Simulation summary

| crystal | space group | case | method | shortest N-Ta interatomic distance [Å] | distance from N to the nearest ideal C lattice site (vacant) [Å] |
|---|---|---|---|---|---|
| hexagonal Ta2AlC | #194 | interstitial N diffusion, at the highest saddle for 3D diffusion, N coordinated by 6 Ta, host C displaced off lattice sites | r2SCAN meta-GGA | 2.11 | 0.13 |